First-principles data

| compound | space group | system | functional | remark | result |
|---|---|---|---|---|---|
| O vacancy with added S near the amorphous Al2O3/amorphous InGaZnO4 interface | - | 0.7 Å deep in a-InGaZnO4, measured from interface 2 | TASK | one site in one model; a metastable level in HSE06; the glass itself may hold the carrier; a nearby site is lower; a lower state of another sort isn't counted; includes a wider rearrangement of the stack; an unsure charge correction; the same calculation in HSE06 missed its lab check | (+3/+2) charge transition level above the a-InGaZnO4 VBM 0.42 eV |
| dissociative attachment (e + InF → In + F⁻, gas phase) | - | - | r²SCAN-D4//ωB97X-D3(BJ) | not checked against measurements | thermodynamic threshold energy at 0 K 2.10 eV |
| second transition state in the aqueous cleavage of the Si-O bond of Si(OH)2-O in the ring Si(OH)2O(SiH2O)4 (a cluster model of SiO2) by OH⁻ | - | 3 further explicit waters, etchant at 1 mol/L, associative path; at this point: Si-O breaks | ωB97M-V/SMD//B3LYP-D4 | - | Si–O(leaving group) Wiberg bond index 0.21; q_IAO(central Si) 1.90 e; IAO charge on the leaving O -1.05 e |
| low-density a-InGaZnO4 (4.75 g/cm³) with interstitial H | - | structure 3, 168 atoms per cell, EF = EC, μ = ½E(H2) | HISS | a learned potential made the glass; the activation energy is too high, to judge by measurements | E_form,min + E_mig (long-range), charge +1 0.99 eV |
| clean Ru(0001) surface | - | C atom (in C2H5S; bonded to 3 H and C) of the adsorbed product of the step EtSH → SEt* + H* (EtSH dissociates at a bond to H), areal coverage of 0.99 per square nanometer | PBEsol ΔSCF on r²SCAN+rVV10 geometries | not checked against measurements; the product may have lower forms | core-level C 1s binding-energy shift (relative to C bonded to 3 H and C in gaseous EtSH, after adding the adsorbate-free surface's work function) -0.85 eV |
| anatase TiO2 | - | (112) film at -1% biaxial strain, space group C2/c, the ideal anatase cell's axes a ≤ b | PBEsol on r²SCAN+rVV10 geometries | this method missed its lab check | optical dielectric constant along the a axis 6.88; bb component of the electronic dielectric tensor 6.88; ε∞ along c 6.27 |
| MoOI2 adsorbed on O-precovered Mo(110) with 10.7 O atoms per nm² | - | periodic surface cell of 1.12 square nanometres | optB88-vdW//rev-vdW-DF2 | the same calculation in rev-vdW-DF2 missed its lab check on clean surfaces; the layer rearranges into a higher form than its reference, and a lower one may exist; an adsorbed state may be short-lived; the layer has a lower arrangement that the search missed | adsorption energy, with more negative values meaning stronger binding -3.79 eV; weakening of adsorption relative to the clean surface (positive if weaker) 2.33 eV |
| gallium nitride | P6_3mc | I1-type BSF on (0001), 2×10²⁰ h⁺/cm³ in the valence band | HSE06 on r²SCAN geometries | not checked against measurements | fault energy per unit area 34.4 mJ/m² |